HgNaSe (space group C2/m, no. 12), neutral Na(Hg) center, 24-atom host supercell by r2SCAN => average outward displacement of the defect's nearest neighbors 0.317 Å, largest displacement of a host atom 0.772 Å
Pt5Ni, (010) film, about 12 Å thick, with Ir for the outermost Pt by PBEsol+DMFT => max. long-lived d moment (PM state) 0.260 Bohr magnetons, largest instantaneous d-shell moment m_inst 1.065 Bohr magnetons, m*/m_band 1.186